First-principles data

| Crystal | Case | Method | Remark | Initial-state Zn 1s binding-energy shift (relative to its element's mean in the defect-free film) [eV] | Initial-state Zn 1s binding-energy shift (relative to the same atom without the defect) [eV] |
|---|---|---|---|---|---|
| amorphous In-Zn oxide (In:Zn = 1:5) | Zn atom (bonded to 4 O; 3.18 Å from the defect) at interstitial H (charge -1; as H on metal; nearest metals Zn at 1.7 Å, In at 1.9 Å, Zn at 2.7 Å, Zn at 2.8 Å and Zn at 3.0 Å) | r²SCAN | not checked against measurements; a learned potential made the glass; usually not the lowest form at this charge; includes a lasting rearrangement of the glass; without the cell's charged background, about 0.2 eV higher per unit of positive charge; with the core hole its sign may differ | 0.14 | 0.06 |
| a-In-Zn-O (cation ratio In:Zn = 1:3) | Zn atom (bonded to 4 O; 2.38 Å from the defect) at an O vacancy (charge +2; the missing O was bonded to 4 Zn; nearest metals Zn at 2.2 Å, Zn at 2.4 Å, Zn at 2.5 Å, Zn at 2.8 Å and Zn at 3.5 Å) | r²SCAN | not checked against measurements; a learned potential made the glass; without the cell's charged background, about 0.2 eV higher per unit of positive charge; with the core hole its sign may differ | 0.27 | 0.58 |
| a-In-Zn-O (cation ratio In:Zn = 1:2) | Zn atom (bonded to 5 O; 3.71 Å from the defect) at interstitial H (charge +1; as a hydroxyl; nearest metals Zn at 2.3 Å, Zn at 2.5 Å, In at 2.7 Å, In at 2.7 Å and In at 2.7 Å) | r²SCAN | not checked against measurements; a learned potential made the glass; without the cell's charged background, about 0.2 eV higher per unit of positive charge; with the core hole its sign may differ | 0.25 | 0.05 |